Simulation summary

According to r²SCAN on HSE06 geometries, N on As's site next to a vacancy of Ga in zinc-blende GaAs [F-43m] (charge -1, spin 1, about Cs symmetry, nucleus: Ga with 4 As at 2.46 to 2.49 Å, 4.5 Å from the atom with the most spin, mean of 2 alike) (remark: the isotropic part lacks core polarization; in a test radical the isotropic part was over 25% off the all-electron value) has a ⁶⁹Ga isotropic hyperfine coupling of 14.3 MHz and a b(⁶⁹Ga) (axial hf term, A∥ = a + 2b) of 5.04 MHz.
At the DD-PBE0 on HSE06 geometries level, the Fe-vacancy pair (FeGa–VGa) in wurtzite GaN (charge -2, spin 3, about C1 symmetry, nucleus: Ga with 4 N at 1.93 to 1.95 Å, 3.21 Å from the atom with the most spin) (remark: the isotropic part lacks core polarization) shows a ⁶⁹Ga isotropic hyperfine coupling of 6.37 MHz and a b(⁶⁹Ga) (axial hf term, A∥ = a + 2b) of 0.67 MHz.
According to PBEsol on HSE06 geometries, S on O's site in InGaZnO4 [P2/m] (Ga and Zn ordered in rows, charge +3, spin 1/2, on the O site with 3 In and 1 Zn at a mean 2.12 Å, about C1 symmetry, nucleus: Ga with 5 O at 1.86 to 2.15 Å, 4.13 Å from the atom with the most spin) (remark: this charge is never the stable one; the isotropic part lacks core polarization) has a ⁶⁹Ga isotropic hyperfine coupling of -5.26 MHz and a b(⁶⁹Ga) (axial hf term, A∥ = a + 2b) of -0.31 MHz.
At the r²SCAN on HSE06 geometries level, the F-vacancy pair (FO–VGa) in β-Ga2O3 [C2/m] (charge 0, spin 1, on the Ga site with 4 O at a mean 1.84 Å and the O site with 3 Ga at a mean 1.91 Å, about C1 symmetry, nucleus: Ga with 6 O at 1.89 to 2.03 Å, part of the defect, 3.69 Å from the atom with the most spin) (remark: the isotropic part lacks core polarization; in a test radical the isotropic part was over 25% off the all-electron value) shows a ⁶⁹Ga isotropic hyperfine coupling of -38.7 MHz and a b(⁶⁹Ga) (axial hf term, A∥ = a + 2b) of -0.86 MHz.
According to PBEsol on HSE06 geometries, Ga on Si's site next to In on Si's site in diamond cubic Si [Fd-3m] (charge -1, spin 1/2, about C3v symmetry, nucleus: Ga with 3 Si at 2.36 to 2.37 Å and 1 In at 2.68 Å, part of the defect and with the most spin) (remark: the isotropic part lacks core polarization) has a ⁶⁹Ga isotropic hyperfine coupling of 30.7 MHz and a b(⁶⁹Ga) (axial hf term, A∥ = a + 2b) of 68.1 MHz.
At the HSE06 hybrid DFT level, a vacancy of P in zinc-blende GaP [F-43m] (charge +2, spin 1/2, about C3v symmetry, nucleus: Ga with 4 P at 2.35 to 2.40 Å, 6.84 Å from the atom with the most spin, mean of 3 alike) (remark: this charge is never the stable one; rough, as it's sensitive to the k-mesh; the isotropic part lacks core polarization) shows a ⁶⁹Ga isotropic hyperfine coupling of 8.56 MHz and a b(⁶⁹Ga) (axial hf term, A∥ = a + 2b) of 1.25 MHz.